PBE+D3 predicts that Al3As2BSb2 [Pmm2] (remark: doubtful) has a shear modulus (Hill average) of 38.99 GPa, a Young's modulus (Hill average) of 97.92 GPa, a Poisson's ratio (Hill average) of 0.256, a Vickers hardness (empirical estimate) of 5.887 GPa, a longitudinal speed of sound in a polycrystal of 5.289 km/s and a transverse speed of sound in a polycrystal of 3.030 km/s.